Simulation summary

DFT (r2SCAN) run on Ba₃O₆RhY [R3̄c] finished: electron density of states mass = 8.1 m_e, effective density of conduction states at 300 K = 5.8e+20 per cm³, distance to the next conduction band = 0.00 eV, hole mass = 7.1 m_e, hole density of states mass = 9.1 m_e, effective density of valence states at 300 K = 6.9e+20 per cm³
DFT (r2SCAN) run on ordered Mg₃In₀.₅Ga₀.₅ [C2/m] finished: volume = 21.3 Å³ per atom
r2SCAN+rVV10 run on Ca₂Cs₃S₆U [C2/m] finished: other spins edge below the valence band top = 0.68 eV, other spins edge above the conduction band bottom = 0.39 eV
DFT (r2SCAN) run on FeS₂Tl [C2/m] finished: elastic constant (C44) = 7.6 GPa, elastic constant (C55) = 8.0 GPa, elastic constant (C66) = 4.2 GPa, elastic constant (C15) = 1.7 GPa, elastic constant (C25) = 1.4 GPa, elastic constant (C35) = -1.2 GPa
DFT (r2SCAN) run on PtRhSb₂ [P3̄m1] finished: elastic constant (C11) = 202 GPa, elastic constant (C12) = 132 GPa, elastic constant (C13) = 102 GPa, elastic constant (C33) = 261 GPa, elastic constant (C44) = 49.0 GPa, elastic constant (C14) = 2.1 GPa
r2SCAN+rVV10 run on Br₆Cs₂Hg₂U [C2/m] finished: energy of formation = -1.44 eV per atom
DFT (r2SCAN) run on Nb₂RhTa [Ama2] finished: interband ε2 (0.5 eV) = 97, interband ε2 (0.75 eV) = 77, interband ε2 (1 eV) = 58, interband ε2 (1.25 eV) = 52, interband ε2 (1.5 eV) = 53, interband ε2 (2 eV) = 36
DFT (r2SCAN) run on CsF₆SiTl [P312] finished: calculated least direct gap = 5.25 eV, calculated band gap with spin-orbit coupling = 4.78 eV
r2SCAN + SOC run on LaTiNbO6 [C2] finished: valence spin splitting = 7 meV, conduction spin splitting = 2 meV
DFT (r2SCAN) run on B2 AlNi finished: nearest neighbours (Ni–Al) = 2.48 Å
DFT (r2SCAN) run on Ac₃Ga₅O₁₄Pb [P321] finished: mean electron mass = 0.49 electron masses
DFT (r2SCAN) run on Hf₄N₈Sc₃Ta [R3̄m] finished: energy of formation = -1.95 eV per atom